{"compound": "CuAu2PdIn", "space_group": "No. 156", "method": "DFT (PBEsol)", "elastic constant C33 [GPa]": 174.3, "elastic constant C44 [GPa]": 14.62, "Poisson's ratio (Hill average)": 0.446, "longitudinal speed of sound in a polycrystal [km/s]": 3.397, "transverse speed of sound in a polycrystal [km/s]": 1.060, "elastic Debye temperature [K]": 137.9}
{"compound": "Ba2TiSnO6", "space_group": "No. 225", "method": "MS2", "volume [Å³/atom]": 13.4}